DFT results

Q: What does r2SCAN give for dilute boron-site nitrogen in Nb3B2 in P4/mbm?
A: The solution enthalpy at the solid solubility limit is 2.29 eV and the volume change ΔV is -2.2 Å³ per solute atom.

Task: estimate the r2SCAN result for zircon-type TmPO4(110) (2 O termination above TmP, from the bulk band edges) (remark: 4f levels left out).
Answer: VBM depth below vacuum 8.34 eV